Calculated properties

r2SCAN gives YFeCuSi₂ [I4̄m2] a Vzz(Y) of -1.21 ×10²¹ V/m², an yttrium electric field gradient (EFG) asymmetry parameter of 0.27, a Vzz(Fe) of -1.09 ×10²¹ V/m², an iron electric field gradient (EFG) asymmetry parameter of 0.52, a Vzz(Cu) of 0.61 ×10²¹ V/m² and a copper electric field gradient (EFG) asymmetry parameter of 0.26. r2SCAN+rVV10 gives C₁₃H₁₃AgN₄O₄S [P1̄] a Vzz(Ag) of -15.0 ×10²¹ V/m², a silver electric field gradient (EFG) asymmetry parameter of 0.52, a Vzz(S) of -19.8 ×10²¹ V/m², a sulfur electric field gradient (EFG) asymmetry parameter of 0.77, a S NQCC (absolute value) of 33.2 MHz and a highest S NQR frequency of 18.2 MHz. r2SCAN gives SrGeRuO₆ [P3̄1c] a Vzz(O) of 7.50 ×10²¹ V/m², an oxygen electric field gradient (EFG) asymmetry parameter of 0.32, an O NQCC (absolute value) of 4.64 MHz and a highest O NQR frequency of 1.37 MHz. r2SCAN gives EuYRh₂B₂N₂ [P4mm] a Vzz(Y) of -9.68 ×10²¹ V/m², an yttrium electric field gradient (EFG) asymmetry parameter of 0.00, a Vzz(Rh) of 17.1 ×10²¹ V/m² and a rhodium electric field gradient (EFG) asymmetry parameter of 0.08. r2SCAN gives K2PtH2F8 [P21/c] a Vzz(K) of -1.30 ×10²¹ V/m², a potassium electric field gradient (EFG) asymmetry parameter of 0.31, a K NQCC (absolute value) of 1.89 MHz, a highest K NQR frequency of 0.960 MHz, a Vzz(H) of 3.21 ×10²¹ V/m² and a hydrogen electric field gradient (EFG) asymmetry parameter of 0.02. r2SCAN gives TmZrSb [I4/mmm] a Vzz(Zr) of -2.78 ×10²¹ V/m², a zirconium electric field gradient (EFG) asymmetry parameter of 0.50, a Zr NQCC (absolute value) of 11.8 MHz, a highest Zr NQR frequency of 3.39 MHz, a Vzz(Sb) of 1.78 ×10²¹ V/m² and an antimony electric field gradient (EFG) asymmetry parameter of 0.00. r2SCAN gives Ti₆Co₅Rh [Immm] a Vzz(Rh) of -1.32 ×10²¹ V/m² and a rhodium electric field gradient (EFG) asymmetry parameter of 0.40. r2SCAN gives YFeNi4 [Cmmm] a Vzz(Y) of 6.73 ×10²¹ V/m², an yttrium electric field gradient (EFG) asymmetry parameter of 0.28, a Vzz(Fe) of 5.65 ×10²¹ V/m² and an iron electric field gradient (EFG) asymmetry parameter of 0.61. r2SCAN predicts that BaLa₂Mg₂In₂ [R3̄m] has a Vzz(In) of -1.17 ×10²¹ V/m², an indium electric field gradient (EFG) asymmetry parameter of 0.00, an In NQCC (absolute value) of 21.9 MHz and a highest In NQR frequency of 3.65 MHz. r2SCAN predicts that Ac₃InO₆ [Cmc2₁] has a Vzz(In) of -8.44 ×10²¹ V/m², an indium electric field gradient (EFG) asymmetry parameter of 0.53, an In NQCC (absolute value) of 157 MHz and a highest In NQR frequency of 25.6 MHz. r2SCAN+rVV10 predicts that C₂H₁₂F₆N₂Si (methylammonium hexafluorosilicate) [Pnnm] has a Vzz(N) of 2.03 ×10²¹ V/m², a nitrogen electric field gradient (EFG) asymmetry parameter of 0.09, a N NQCC (absolute value) of 1.00 MHz, a highest N NQR frequency of 0.774 MHz, a Vzz(Si) of 0.142 ×10²¹ V/m² and a silicon electric field gradient (EFG) asymmetry parameter of 0.18. r2SCAN predicts that Nb₂AuAl₃ [P6₃/mmc] has a Vzz(Nb) of -5.34 ×10²¹ V/m², a niobium electric field gradient (EFG) asymmetry parameter of 0.00, a Nb NQCC (absolute value) of 41.3 MHz, a highest Nb NQR frequency of 6.88 MHz, a Vzz(Al) of 0.27 ×10²¹ V/m² and an aluminum electric field gradient (EFG) asymmetry parameter of 0.48.